DFT results

Formula, Space group, System, Functional, Remark, EA [eV], measured
CuGaAsCl(010) surface, "Cc, monoclinic", 7.9 Å film, PBE+D4, -, 3.6, -
BN (boron nitride), "P-6m2, hexagonal", "atomically thin sheet, 1 layer", revPBE, -, 1.1, "BN (cubic, F-43m): electron affinity -0.3 eV"
BiSb3Te6, "Pm, monoclinic", "atomically thin sheet, 2 layers", LDA, -, 4.7, -
ordered Mg0.5Zn0.5O(10-10) surface, "R-3m, rhombohedral", 5.2 Å film, HSE06@PBE, -, 3.1, -
CuPt-ordered GaP0.5As0.5(11-20) surface, -, 4.0 Å film, HSE06@PBE, -, 3.4, -
In6PN5(10-10) surface, "P31m, trigonal", 5.5 Å film, GGA-PBEsol, -, 4.4, -
rock-salt silver chloride(001) surface, -, 16.3 Å film, GGA-PBEsol, -, 4.5, AgCl (Fm-3m): electron affinity 3 eV
InGaZnO4 (IGZO), "R3m, rhombohedral", "(11-20)-oriented surface, 8.3 Å film", GGA-PBEsol, -, 4.7, -
KF (potassium fluoride), "Fm-3m, cubic", "(001)-oriented surface, 8.1 Å film", GGA-PBE, -, 0.9, -
monoclinic InGaO3(100) surface, -, 12.7 Å film, GGA-PBEsol, -, 4.9, -
ScIn2AlN4, -, "(010)-oriented film, about 8 Å thick (on the ordered crystal's own axes), with P for the outermost N", HSEsol, -, 4.1, -
InGaAl2N4, Cm, "(010) surface, 6.5 Å film", LDA, -, 4.3, -
Bi2O2ClBr, "P2_1/m, monoclinic", "atomically thin sheet, 1 layer", PBE+D3(BJ), -, 4.7, -
rhombohedral tungsten disulfide, -, "atomically thin sheet, 2 layers", r2SCAN+rVV10, doubtful, 3.9, -
YNbO4 (yttrium niobate), "P2_1, monoclinic", "(100)-oriented surface, 5.1 Å film", vdW-DF-C09, -, 4.0, -
ScGaO3(001) surface, "C2/m, monoclinic", 17.6 Å film, LDA, -, 4.6, -
GeSi2N4(010) surface, "P2_1/m, monoclinic", 4.5 Å film, GGA-PBEsol, -, 5.2, -
BaFe2P2O8(100) surface, "P-1, triclinic", 4.0 Å film, GGA-PBE, -, 4.0, -
ordered Sn0.25Ge0.75Te(010) surface, "Cm, monoclinic", 4.2 Å film, GGA-PBEsol, -, 4.0, -
ordered GaTe0.5Se0.5, "R3m, rhombohedral", "atomically thin sheet, 2 layers", LDA, doubtful, 4.0, -
Al5GaAs6(10-10) surface, "P31m, trigonal", 6.1 Å film, r2SCAN+D3(BJ)-ATM, -, 4.5, -
wurtzite AlN, P63mc, "(10-10) surface, 5.4 Å film", HSE06@PBE, -, 2.8, AlN (P63mc): electron affinity 1.9 eV
AlAs, -, "(10-10) film, about 14 Å thick, with Sb for the outermost As", GGA-PBE, -, 3.6, -
AgInTe2 (silver indium telluride), "R3m, rhombohedral", "(11-20)-oriented surface, 6.6 Å film", PW91, -, 4.5, -
BaAg2SnSe4(010) surface, "I222, orthorhombic", 7.7 Å film, GGA-PBE, -, 4.1, -
InBNP(11-20) surface, "R3m, rhombohedral", 6.8 Å film, HSE, -, 4.1, -
SnSSe, "Pm, monoclinic", "atomically thin sheet, 2 layers", PBE+D3(BJ), doubtful, 5.1, -
NaH (sodium hydride), "Fm-3m, cubic", "(001)-oriented surface, 16.8 Å film", GGA-PBE, -, 0.9, -
BiSbTe3, -, "neutral Bi on the Sb site (BiSb) in a sheet, 20-atom cell", GGA-PBEsol, -, 4.3, -
ordered MoS1.5Se0.5, -, atomically thin sheet, revTPSS, doubtful, 3.9, -
In4AlP2As3(100) surface, "I-4m2, tetragonal", 6.3 Å film, GGA-PBEsol, -, 4.7, -
zinc-blende indium antimonide(110) surface, "F-43m, cubic", 9.2 Å film, GGA-PBEsol, -, 3.9, "electron affinity 4.59 eV (single crystal, (110) face, photoelectric threshold minus gap)"